DFT results

With r2SCAN+D3(BJ), we obtain for Pt₅Pd (space group Cmmm) a cell volume per atom of 15.0 Å^3/atom.

Calculations on Ba₄AgAu₃Sb₄ (space group C2) with PBEsol yield a cell volume per atom of 30.2 Å^3/atom.

With PBEsol, we obtain for BaPdO₃ (space group P6₃mc) (uniaxial strain ε = -1.2% along [112̄0]) (remark: without LO-TO splitting) a highest Γ-point phonon frequency of 601 cm^-1.

Calculations on NaInPbO4 (space group I-4) with SevenNet-l3i5+D3(BJ) (machine-learned potential) yield a cell volume per atom of 19.0 Å^3/atom.

With PBEsol+DMFT, we obtain for Mn₅Si (space group Cmmm) (at 6 GPa) a highest long-lived on-site d-electron moment in the paramagnetic (PM) phase of 2.249 μB and a largest unscreened (instantaneous) d-shell local moment of 2.744 μB.

With r2SCAN, we obtain for NaCaCdP (space group F-43m) a cell volume per atom of 23.1 Å^3/atom.

With PBEsol, we obtain for CaSnC₄N₄S₄ (space group C2) a transverse acoustic velocity vT in polycrystalline form of 2.454 km s⁻¹ and a Debye temperature (elastic) of 316.0 K.

Calculations on CdGa₂SiAs₄ (space group I4̄2m) with r2SCAN yield an electron effective mass of 0.06 m_0.